## La1 Ni1 O6 Ru1 Sr1 [Pc, No. 7], He interstitial (He_i)
DFT-r2SCAN results
binding energy Eb of one inserted He atom: -1.85 eV
relaxation volume of one He interstitial: 5.5 Å3
change in total magnetization of the cell upon insertion of one He atom: 0.00 μ_B